Calculated properties

Calculations on TaFeOsGa (F-43m, No. 216) with r²SCAN yield a nearest neighbours (Fe–Ga) of 2.63 Å and a nearest neighbours (Ta–Os) of 2.63 Å.

Calculations on NaCd2AlS4 (I-42m, No. 121) with r²SCAN yield a nearest neighbours (Al–S) of 2.25 Å, a nearest neighbours (Cd–S) of 2.55 Å and a nearest neighbours (Na–S) of 2.72 Å.

Calculations on Ni3As2 (Ibam, No. 72) with r²SCAN yield a nearest neighbours (Ni–As) of 2.32 Å.

Calculations on Mg2Rh5BeB2 (P4/mbm, No. 127) with r²SCAN yield a nearest neighbours (Rh–B) of 2.14 Å, a nearest neighbours (Rh–Be) of 2.46 Å and a nearest neighbours (Mg–B) of 2.52 Å.

With r²SCAN, we obtain for CeCu5Sn (Pnma) a nearest neighbours (Cu–Cu) of 2.49 Å, a nearest neighbours (Cu–Sn) of 2.67 Å and a nearest neighbours (Ce–Cu) of 2.89 Å.

Calculations on BaCu2As4 (Fddd) with r²SCAN yield a nearest neighbours (Cu–As) of 2.39 Å and a nearest neighbours (Ba–As) of 3.41 Å.

With r2SCAN+rVV10, we obtain for Sr2MnInTe5 (Cmc21, No. 36) a nearest neighbours (In–Te) of 2.73 Å, a nearest neighbours (Mn–Te) of 2.77 Å and a nearest neighbours (Sr–Te) of 3.23 Å.

With r²SCAN, we obtain for FeCo5In4 (P4/mmm) a nearest neighbours (Fe–Co) of 2.52 Å and a nearest neighbours (Co–In) of 2.67 Å.

With r²SCAN, we obtain for defect chalcopyrite MnGa2Se4 a nearest neighbours (Ga–Se) of 2.42 Å and a nearest neighbours (Mn–Se) of 2.54 Å.

With r²SCAN, we obtain for La2Pd5Cu2Ag (P4/mbm, No. 127) a nearest neighbours (Pd–Cu) of 2.53 Å, a nearest neighbours (La–Cu) of 2.72 Å and a nearest neighbours (Pd–Ag) of 2.87 Å.

With r²SCAN, we obtain for Ra2SrTi3O9 (Cmm2, No. 35) a nearest neighbours (Ti–O) of 1.80 Å, a nearest neighbours (Sr–O) of 2.68 Å and a nearest neighbours (Ra–O) of 2.82 Å.

Calculations on K3BiPu3S8 (R-3m, No. 166) with r2SCAN+rVV10 yield a nearest neighbours (Pu–S) of 2.76 Å, a nearest neighbours (Bi–S) of 2.81 Å and a nearest neighbours (K–S) of 3.18 Å.